First-principles data

When V substituting for Ta (site 2 of 2) in Ta2WMoN4 (space group P2/m) (1 in 8) is calculated with PET-OMat-S (machine-learned potential), the energy of substitution is -0.04 eV.
When Hf4NbMoC4N2 (space group C2) is calculated with r2SCAN, the mean N–neighbor distance (6 nearest neighbors) is 2.267 angstrom and the mean C–neighbor distance (6 nearest neighbors) is 2.266 angstrom.
When a Sn4SbP2(10-11) slab (space group R-3m) (10.5 Å film) is calculated with HSE06, the work function is 4.56 eV.
We ran r2SCAN on AgCuIn2Se2Te2 (space group C2) and found that its lattice constant a is 8.655 angstrom, its unit-cell edge length b is 12.27 angstrom and its lattice constant c is 6.156 angstrom.